DFT results

Q: What does TASK give for a Si vacancy near the SiO2/Si(111) interface (depth 4.0 Å in Si (interface 1), site coordinated by 4 Si) (remark: one site in one model; a nearby site is lower; a lower state of another sort isn't counted; the same calculation in HSE06 missed its lab check)?
A: The Fermi energy relative to the Si VBM at which charge states 0 and -1 are equally stable is 0.69 eV and the Fermi energy relative to the Si VBM at which charge states -1 and -2 are equally stable is 0.94 eV.

Task: estimate the TASK result for an O vacancy near the interface of HfO2/SiO2 on Si(110) (0.1 Å into the amorphous HfO2 from interface 2, the first interface of SiO2 with HfO2, at a site bonded to 2 Hf + 1 Si) (remark: one site in one model; a nearby site is lower; a lower state of another sort isn't counted; a lower structure may be missing; the same calculation in HSE06 missed its lab check).
Answer: Fermi energy relative to the Si VBM at which charge states +2 and +1 are equally stable 0.16 eV